Computed values

According to r²SCAN, interstitial Cl in amorphous InGaZnO4 (charge -1, as a chloride ion, with Cl bonded to Zn at 2.42 Å, Zn at 2.45 Å) (remark: a learned potential made the glass) has a highest harmonic vibrational frequency of the defect atoms (host fixed) of 261 cm^-1 and an AIM charge q(Cl) of that atom of -0.69 e.